Simulation summary

At the PBE+U level, BaMn3O6 in C2/m, no. 12 shows a net magnetic moment μ of 1.1 μB/atom.
At the PET-OMat-S (machine-learned potential) level, ZrIr2Si in Cmcm (-1.5% biaxial strain in the (010) plane) shows an energy relative to the unstrained structure of 8.822 meV atom⁻¹ and an average in-plane stress (tensile positive) of -6.176 GPa.
At the hybrid DFT (HSE06) level, Li2MgBr4 in Cmmm, no. 65 (+1.6% strain along [010], no Poisson relaxation) shows a nearest-neighbor distance averaged over all atoms of 2.695 angstrom, a minimum first-shell coordination distance d_min of Br of 2.671 angstrom and a maximum first-shell bond length around bromine of 2.807 angstrom.
According to EAM (force field), Ni5Ag3 in Fmmm (-2.4% uniaxial strain along [100]) has an energy relative to the unstrained structure of 2.272 meV atom⁻¹ and a uniaxial stress (+ tensile, − compressive) of -2.349 GPa.